formula & space group & case & method & ionisation energy [eV] \\
\hline
Ag1 Al1 Se1 Te1 & Cc, #9 & (110)-oriented surface, top layer Ag, then Te and Ag, from the bulk band edges & r2SCAN+rVV10 & 5.40 \\
BaTeO₃ (barium tellurite) & P2₁/m, #11 & (010)-oriented surface, top layer O, then BaTeO, from the bulk band edges & DFT-HSE06 & 6.51 \\
Rb2LiGaF6 & R-3m & (0001) surface, ending in half a plane of Li over Rb, from the bulk band edges & DFT-r2SCAN & 7.42 \\
lanthanum yttrium oxide (LaY₁₅O₂₄) & C2, #5 & (001)-oriented surface, top layer YO₂, then O, from the bulk band edges & DFT-r2SCAN & 5.11 \\